Q: What does GGA-PBE give for Nd2VCrO6 in P4/mmm?
A: The energy of formation is -2.74 eV per atom.

Task: estimate the GGA-PBE result for Ni6ZrCaB in P4mm, tetragonal (remark: doubtful: it includes the strain energy of another functional's geometry).
Answer: energy of formation -0.30 eV per atom

Task: estimate the rSCAN result for Ti3TaSi2Ge2 in Pmmm, orthorhombic (remark: doubtful: it includes the strain energy of another functional's geometry).
Answer: energy of formation -0.41 eV per atom

Q: What does PW91 give for Ni3Pd4 in R-3m, rhombohedral (ferromagnetic order) (remark: doubtful: it includes the strain energy of another functional's geometry)?
A: The energy of formation is 0.08 eV per atom.

Task: estimate the MACE-MPA-0 (machine-learned potential) result for CdHgTe2 in P4/mmm.
Answer: energy of formation -0.18 eV per atom

Task: estimate the r²SCAN result for Hf2SrBaO6 in Fm-3m, cubic (remark: doubtful: it includes the strain energy of another functional's geometry).
Answer: energy of formation -3.73 eV per atom

Q: What does GGA-PBEsol give for Fe2Co3PtNi2 in Pmmm?
A: The energy of formation is -0.08 eV per atom.

Task: estimate the GGA-PBEsol result for CrMnBa2O6 in P4/mmm, tetragonal (remark: not the ground state).
Answer: energy of formation -2.32 eV per atom